bulk ZnSe (F-43m) in which 3.12% of the zinc sites are occupied by sodium (impurity density 6.9×10²⁰ cm⁻³), periodic dopants in charge state q = 0, undoped lattice parameters from r2SCAN by r2SCAN meta-GGA (remark: not checked against measurements) => spin-orbit correction to the Fermi level's depth below the valence band maximum of the undoped host with rigid bands at the same hole density 0.086 eV